DFT results

W (Im-3m), ordered alloy with Cr on 1 of 16 W sites, neutral W15Cr cell of symmetry Pm-3m, in tension along [100], other stresses relaxed / DFT-r2SCAN (remark: run without spin, though a magnetic state lies lower at the highest stress) / ε_trans along [010] at ε_axial = +1% -0.3 % / ε_trans along [010] at ε_axial = +2.5% -0.7 % / ε_trans along [010] at ε_axial = +5% -1.3 % / ε_trans along [010] at ε_axial = +7.5% -2.0 % / ε_trans along [010] at ε_axial = +10% -2.7 % / ε_trans along [010] at ε_axial = +12.5% -3.5 %